First-principles data

[r2SCANh] Pb16MnTi15O48 (Fm-3m, cubic): theoretical band gap = 2.53 eV
[HSE06] CdZnGeS4 (I-4, tetragonal): theoretical band gap = 3.04 eV